DFT-HSE06 gives YScPdCu in F-43m a B0 of 90 GPa.
DFT-HSE06 gives CaYZn2Ge2 in P-3m1 an electronic DOS in a window of about ±0.2 eV centered on the Fermi energy of 0.280 states/eV per atom, a VRH shear modulus G of 44.55 GPa, a polycrystalline Young's modulus (Hill) of 108.6 GPa, an elastic tensor component C11 of 161.2 GPa, an elastic tensor component C12 of 32.45 GPa and an elastic tensor component C13 of 38.48 GPa.
DFT-r2SCAN gives silver hydride in P63/mmc a wavenumber of the lowest-lying optical phonon at the Brillouin zone centre (negative if imaginary) of -1136 1/cm.
PET-OMAD-S (machine-learned potential) predicts that SrTl in Pm-3m has a longitudinal wave velocity of the polycrystalline aggregate of 2.367 km/s, a vt (polycrystal) of 1.215 km/s and a θD from the mean sound velocity of 126.8 K.
HSE06+D3 gives nitrous oxide in Pnma (pressure: 2 GPa) a longest O bond length in the first coordination shell of 1.186 angstrom and a volume change of -15.98 %.
r2SCAN+D3(BJ) gives GeGaSbSe in P3m1 a V/N of 27.3 Å³ per atom.
DFT-r2SCAN gives ordered K0.25Rb0.75ClF in Amm2 (sheared by +5.4% between the [001] and [100] axes) a calculated electronic band gap of 3.32 eV.
DFT-PBEsol gives ordered AlCuSTe0.5Se0.5 in Cm (same cell size and shape as Sc2Cu2S2TeSe) a calculated Eg (direct) of 0.376 eV.